At the r²SCAN, intrinsic part, bands filled at 300 K level, orthorhombic HfTa2C2 (space group Immm) shows an unconventional spin Hall conductivity (r²SCAN, spin polarisation along the spin flow) of 280 ħ/e S/cm and a spin Hall conductivity σSH from the r2SCAN meta-GGA of -827 ħ/e S/cm.